Calculated properties

DD-r2SCAN run on CaF2 (Fm-3m), interstitial H next to interstitial H, in its lowest form at each charge (remark: not checked against measurements) finished: relaxation volume (charge 0) = 4.7 Å³, slope of the formation energy with tensile biaxial strain in the (001) plane (charge 0) = -40 meV/%, slope of the formation energy with tensile strain under uniaxial stress along [110] (charge 0, minimum over orientations) = -16 meV/%, slope of the formation energy with tensile strain under uniaxial stress along [110] (charge 0, maximum over orientations) = -7 meV/%
RPBE run on cubic Ni (No. 225), Fe_Ni defect (remark: this method missed its lab check) finished: relaxation volume = 0.9 Å³, slope of the formation energy with tensile biaxial strain in the (111) plane = -14 meV/%, slope of the formation energy with tensile strain under uniaxial stress along [100] = -3 meV/%
DFT (PBEsol) run on 3C-SiC (F-43m), interstitial He, in the lowest form on its migration path (remark: not checked against measurements) finished: relaxation volume (charge 0) = 3.7 Å³
DD-r2SCAN run on zinc-blende Si₀.₅Ge₀.₅, Ta_Si defect, alloy with ordered site occupancies, energetically preferred defect structure taken separately for each charge (remark: not checked against measurements) finished: relaxation volume (charge -1, Fermi level at the valence band top) = 11.2 Å³, relaxation volume (charge -1, Fermi level at the conduction band bottom) = 13.8 Å³, slope of the formation energy with tensile biaxial strain in the (001) plane (charge -1, Fermi level at the valence band top) = -79 meV/%, slope of the formation energy with tensile strain under uniaxial stress along [110] (charge -1, Fermi level at the valence band top) = -38 meV/%